DFT results

r2SCAN meta-GGA run on tsumgallite (gallium oxide hydroxide) finished: density-of-states mass of the electrons = 0.31 mₑ, density-of-states mass of the holes = 9.49 mₑ, electrons' least distance to the next band, among the states near their edge = 2.18 eV, electron mass in the lightest direction = 0.30 mₑ, electron mass in the heaviest direction = 0.34 mₑ, distance from the electrons' edge to the other spin's = 0.00 eV
DFT (PBEsol) run on RuRh2 in P-3m1 finished: net moment = 0.00 μB/atom
r2SCAN meta-GGA run on CuTi₁₉N₂₀ in Imma, #74, neutral vacant N site finished: change of the net moment by a vacancy = 0.00 μB
r2SCAN meta-GGA run on Mg₂ZnP₂ in I4̄2d, #122 finished: volume = 20.5 Å³/atom